1. Co<sub>21</sub>Ga<sub>1.5</sub>Ti<sub>0.5</sub>B<sub>6</sub> [No. 225], statistically disordered mixed crystal: DFT (r2SCAN) energy of formation -0.14 eV per atom
2. epsilon-indium monoselenide: r2SCAN+rVV10 energy of formation -0.65 eV per atom [measured: InSe (phase not stated): formation enthalpy = -118 kJ/mol (powder, 298.15 K, uncertainty 13 kJ/mol, auxiliary data not documented, oxygen combustion calorimetry)]
3. β-niobium monohydride: DFT (r2SCAN) energy of formation -0.28 eV per atom
4. YSi<sub>0.733</sub>Ga<sub>0.267</sub> [No. 63], statistically disordered mixed crystal: DFT (r2SCAN) energy of formation -0.88 eV per atom
5. Cu<sub>2</sub>ZnSnTe<sub>3</sub>Se [No. 8]: r2SCAN+rVV10 energy of formation -0.29 eV per atom
6. YV<sub>0.75</sub>Mn<sub>0.25</sub>O<sub>3</sub> [No. 62], statistically disordered mixed crystal: r2SCAN+U energy of formation -3.22 eV per atom
7. pseudowollastonite-type strontium metasilicate: DFT (r2SCAN) energy of formation -3.27 eV per atom [measured: formation enthalpy = -390.6 kcal/mol]
8. Ga<sub>0.867</sub>B<sub>0.133</sub>N [No. 186], statistically disordered mixed crystal: DFT (r2SCAN) energy of formation -0.63 eV per atom
9. tetragonal Sr<sub>2</sub>CoOsO<sub>6</sub>: DFT (r2SCAN) energy of formation -2.10 eV per atom
10. Ba(O<sub>2</sub>)<sub>3</sub> [No. 15]: DFT (r2SCAN) energy of formation -0.83 eV per atom
11. AgRhF<sub>6</sub> [No. 2]: DFT (r2SCAN) energy of formation -1.59 eV per atom
12. (Gd<sub>0.875</sub>La<sub>0.125</sub>)<sub>2</sub>Sn<sub>2</sub>O<sub>7</sub> [No. 227], statistically disordered mixed crystal: DFT (r2SCAN) energy of formation -2.80 eV per atom
13. InSiO<sub>3</sub> [No. 162]: DFT (r2SCAN) energy of formation -2.37 eV per atom
14. Ti<sub>2</sub>AlC<sub>0.5</sub>N<sub>0.5</sub> [No. 194], statistically disordered mixed crystal: DFT (r2SCAN) energy of formation -1.05 eV per atom
15. Ba<sub>2</sub>Sn<sub>0.111</sub>Zr<sub>0.889</sub>O<sub>4</sub> [No. 139], statistically disordered mixed crystal: DFT (r2SCAN) energy of formation -3.30 eV per atom
16. SnSSe (37.5% Se) [No. 62], statistically disordered mixed crystal: r2SCAN+rVV10 energy of formation -0.50 eV per atom
17. BaNb8O14 [Pbam]: DFT (r2SCAN) energy of formation -2.78 eV per atom
18. Sc<sub>5</sub>SiTe<sub>4</sub> [No. 87]: DFT (r2SCAN) energy of formation -1.24 eV per atom
19. Cu3Nb2O8 [P-1]: DFT (r2SCAN) energy of formation -1.88 eV per atom
20. WMoTe<sub>4</sub> [No. 8]: r2SCAN+rVV10 energy of formation -0.20 eV per atom
21. BeTe [F-43m]: DFT (r2SCAN) energy of formation -0.47 eV per atom
22. Nb2SnC MAX phase [P63/mmc]: DFT (r2SCAN) energy of formation -0.49 eV per atom
23. Sr<sub>2</sub>NiGe [No. 160]: r2SCAN+rVV10 energy of formation -0.41 eV per atom
24. Y<sub>5</sub>Ge<sub>0.75</sub>Sn<sub>2.25</sub> [No. 193], statistically disordered mixed crystal: DFT (r2SCAN) energy of formation -0.87 eV per atom